Calculated properties

Formula	Method	Remark	φ_Bn [eV]	φ_Bp [eV]
t-ZrO2 (100) contacted by tetragonal FePt (100)	r2SCAN+rVV10 with HSE06 band edges	this method failed a lab check: a barrier's change between two metals on one substrate	1.19	4.50